First-principles data

Formula & Space group & Theory & Result \\
\hline
NbPt2 & I4/mmm & r²SCAN & (ρλ)_ab 14.66 10⁻¹⁶ Ω m²; (ρλ)_c 11.61 10⁻¹⁶ Ω m² \\
BaAuZn2Si & I4mm & GGA-PBEsol & (ρλ)_ab 13.89 10⁻¹⁶ Ω m²; (ρλ)_c 15.23 10⁻¹⁶ Ω m²; VRH Poisson's ratio 0.298; v$_{L}$ (polycrystal) 3.877 km s⁻¹; polycrystalline transverse sound velocity 2.081 km s⁻¹; Θ$_{D}$ (elastic) 251.9 K \\
Ti3C2N & I4/mmm & GGA-PBEsol & (ρλ)_ab 11.66 10⁻¹⁶ Ω m²; (ρλ)_c 11.46 10⁻¹⁶ Ω m²; VRH Poisson's ratio 0.203; v$_{L}$ (polycrystal) 10.36 km s⁻¹; polycrystalline transverse sound velocity 6.324 km s⁻¹; Θ$_{D}$ (elastic) 975.5 K \\
CaScTeSe & R3m & r²SCAN & (ρλ)_ab 16.41 10⁻¹⁶ Ω m²; (ρλ)_c 32.93 10⁻¹⁶ Ω m² \\